bare Ru(0001), surface Ru atom (bonded to 9 Ru, and to 2 C of the adsorbate; level with the adsorbate-free surface's top heavy atom; one of 3 alike) beside the adsorbed product of the step RuCp2 → Ru(C5H5)* + C5H5*, coverage 0.99 per nm² by PBEsol ΔSCF on r2SCAN+rVV10 geometries (remark: its lab check passed, but had no case like this; the product may have lower forms) -> Ru 3d5/2 core-level binding energy relative to EF (calibrated against one experimental peak) 279.74 eV, Ru 3d5/2 core-level shift with respect to the substrate line -0.25 eV
bare, unpassivated (110) RuAl, surface Ru atom (bonded to H, 6 Al and 4 Ru; level with the adsorbate-free surface's top heavy atom; one of 3 alike) beside reacted SiH3(NEt2) (split into C4H11NSi (on Al and Ru) and 2 × H (on Ru)), at a coverage of 1.00/nm² by PBEsol ΔSCF on r2SCAN+rVV10 geometries (remark: its lab check passed, but had no case like this; its calibration, in a metal, may not carry over; other products may be lower) -> Ru 3d5/2 core-level binding energy relative to EF (calibrated against one experimental peak) 278.65 eV